DFT results

Crystal, Symmetry, Functional, Remark, Result
Au3 Se4 V1, P-43m, r2SCAN+rVV10, -, bulk over shear modulus 2.49; longitudinal sound speed 2.69 km/s; transverse sound speed 1.38 km/s; mean sound speed 1.54 km/s; Debye temperature 154 K; minimum lattice thermal conductivity 0.34 W/(m K)
Na3 Np4 O12, R-3, r2SCAN+U, -, field gradient Vzz (Na) 1.92 ×10²¹ V/m²; field gradient's asymmetry (Na) 0.40; quadrupole coupling size (Na) 4.84 MHz; highest NQR line (Na) 2.48 MHz
K4Mo3O7(O2)4·2H2O, P-1, r²SCAN, -, mean Bader charge (K) 0.90 e; mean Bader charge (Mo) 2.74 e; mean Bader charge (O) -0.84 e; mean Bader charge (H) 0.62 e
Al4 O7 Pb1, Pmn2_1, r2SCAN + spin-orbit coupling, -, valence spin splitting 0.00 meV; conduction spin splitting 25 meV; conduction spin splitting coefficient α 0.30 eV Å
Al1 La1 Pd1 Zn2, Imm2, r²SCAN, -, field gradient Vzz (La) 7.86 ×10²¹ V/m²; field gradient's asymmetry (La) 0.27; quadrupole coupling size (La) 39.2 MHz; highest NQR line (La) 8.33 MHz; field gradient Vzz (Pd) -3.66 ×10²¹ V/m²; field gradient's asymmetry (Pd) 0.50
Ti2 Y1, Cmcm, r²SCAN, "metallic, and in good metals electrons carry most of the heat", bulk over shear modulus 1.67; longitudinal sound speed 4.99 km/s; transverse sound speed 2.88 km/s; mean sound speed 3.19 km/s; Debye temperature 337 K; minimum lattice thermal conductivity 0.75 W/(m K)
La2Sn5Ge, I4mm, r²SCAN, -, mean Bader basin volume (La) 23.0 Å³; mean Bader basin volume (Sn) 28.8 Å³; mean Bader basin volume (Ge) 26.6 Å³
CaMgZn2O4, I-42m, HSE, -, calculated band gap 3.61 eV